Calculated properties

Al(Me-amd)(CH3)* → Al(Me-amd)* + CH3* on the Al/Sc-terminated Al3Sc(111) surface, Me-amd: N,N'-dimethylacetamidinate by rev-vdW-DF2 (remark: this method puts whole depositions too far uphill) → reaction energy at infinite separation of the adsorbed species 0.39 eV
InGaZnO4 (amorphous, low density, 5.53 g/cm³), O atom (bonded to 3 In and 1 Zn; to 3 In without the defect; 3.01 Å from the defect) at interstitial H (charge -1; as H on metal; nearest metals Zn at 1.7 Å, In at 1.9 Å, Ga at 3.1 Å, Ga at 3.4 Å and Zn at 3.4 Å) by LAK on r²SCAN geometries (remark: such values missed their lab check; a learned potential made the glass; usually not the lowest form at this charge; the sign means little, as η is near 1) → ¹⁷O quadrupole coupling constant (C_Q) 1.03 MHz
amorphous In-Ga-Zn oxide (In:Ga:Zn = 3:1:1), O atom (bonded to 4 In at 2.13 to 2.39 Å), defect-free, quenched sample 4 by r²SCAN with semicore states (remark: such values missed their lab check; a learned potential made the glass) → ¹⁷O quadrupole coupling constant (C_Q) 1.16 MHz
gallium zinc oxide (amorphous, 1 Ga per 1 Zn), Zn atom (neighbours O at 1.88, 1.94 and 1.95 Å; nearest metal Zn at 2.82 Å; 2.14 Å from the defect) at an O vacancy (charge +1; the missing O was bonded to 4 Zn; nearest metals Zn at 1.9 Å, Zn at 1.9 Å, Zn at 2.1 Å, Zn at 2.8 Å and Ga at 3.3 Å) by HSE06 on r²SCAN geometries (remark: not checked against measurements; a learned potential made the glass; the isotropic part lacks core polarization; this form is never the stable one in HSE06) → contact hyperfine coupling to the Zn-67 nucleus 19.0 MHz, principal ⁶⁷Zn hyperfine coupling constant of smallest magnitude 15.4 MHz, ⁶⁷Zn hyperfine principal value (intermediate in magnitude) 18.3 MHz, ⁶⁷Zn hyperfine principal value (largest in magnitude) 23.2 MHz
the gas-phase dissociation SiF3(NEtMe)⁺ → SiF3⁺ + NEtMe by ωB97M-V//ωB97X-D3(BJ) (remark: not checked against measurements) → D(0 K) 4.76 eV
amorphous HfO2 with 6.7 OH/nm², H2O adsorbed on a full inhibitor layer of butanethiol (bound by BuSH + OH* → C4H9S* + H2O; 3.3 per nm²), A = 1.19 nm² per cell by r²SCAN+rVV10 (remark: one patch of a glass that a learned potential made) → adsorption-induced dipole moment per cell, positive if its positive end points away from the surface 0.21 e Å, ZPE correction to the adsorption energy 0.11 eV, harmonic-limit adsorption entropy at 250 °C, 1 bar -146 J/(mol K)
gas-phase dissociative electron attachment e⁻ + AlMe2Ph → AlMePh⁻ + CH3 by PBE0-D3(BJ)//ωB97X-D3(BJ) (remark: not checked against measurements) → reaction threshold energy from thermochemistry at 0 K 2.42 eV
zircon-type ZrSiO4, Ti(Zr) defect by r2SCAN meta-GGA (remark: this charge state isn't settled) → shortest Ti–O separation, defect charge +1 1.92 Å, magnitude of the Ti displacement from its lattice site for defect charge +1 0.17 Å
cubic zinc-blende AlN with 8.33% of the cations substituted by La, zero external stress, random alloy modelled by one Al44La4N48 SQS by r²SCAN+rVV10 (remark: not checked against measurements) → energy relative to the wurtzite phase 95.0 meV per formula unit
Cr(CO)6 adsorption on Si(100)-2×1 with a single H on each atom of every dimer, molecularly adsorbed at 0.85 per nm² by ωB97M-V//r²SCAN+rVV10 (remark: not checked against measurements) → binding energy to the surface (negative if bound) -0.49 eV
amorphous Ga-Zn oxide (Ga:Zn = 1:2), Zn atom (bonded to 4 O; 2.53 Å from the defect) at an O vacancy holding two H (charge +2; as one H on metal and a hydroxyl; the missing O was bonded to 2 Ga and 1 Zn; nearest metals Ga at 1.8 Å, Ga at 1.9 Å, Zn at 2.3 Å, Zn at 2.7 Å and Zn at 3.6 Å) by r2SCAN meta-GGA (remark: such values missed their lab check; a learned potential made the glass) → nuclear quadrupole coupling constant C_Q of ⁶⁷Zn 20.0 MHz, η (EFG) 0.86
second intermediate in the aqueous cleavage of the Si-O bond of SiF2-O in the ring SiF2O(SiH2O)4 (a cluster model of SiO2) by water (helped by H3PO4), 3 further explicit waters, etchant at 1 mol/L, associative path; at this point: adduct by B3LYP-D4/C-PCM → Si–O(leaving group) distance 1.895 Å